Crystal & Symmetry & System & Functional & Remark & Result \\
\hline
InGa$_3$Al$_4$P$_8$ & R3m & - & r2SCAN+rVV10 & - & calculated widest gap near the Fermi level 1.452 eV; calculated gap between filled and empty levels 1.452 eV \\
Ti$_2$NbPt$_3$ & Imma & - & PBEsol & - & lowest optical phonon at the zone centre (negative if imaginary) 83.63 cm⁻¹ \\
Y$_2$PdGa(110) slab & P4/mmm & 7.4 Å film & r2SCAN & doubtful & density of states within about 0.2 eV of the Fermi level 0.855 states/eV per atom \\
Ta3NbW4 & Pmmm & Sc substituting for Ta (site 1 of 2), 16.7% Sc & HLE17 & - & density of states within about 0.4 eV of the Fermi level 0.915 states/eV per atom \\